Calculated properties

[r2SCANh] ZnHfTeO6 [No. 163]: net magnetization = 0.00 μB per atom
[r2SCAN meta-GGA] Sr3W2O9 [No. 166]: net magnetization = 0.00 μB per atom
[HSE06 hybrid DFT] SrHfBiN [No. 129]: net magnetization = 0.00 μB per atom
[DFT (PBE)] Rb2NaInSb2 [No. 72]: net magnetization = 0.00 μB per atom